HfS3 (hafnium trisulfide) [P2_1/m, monoclinic]
functional: PBE+D3(BJ)
lowest zone-center optical phonon frequency (negative if imaginary): 72.79 cm^-1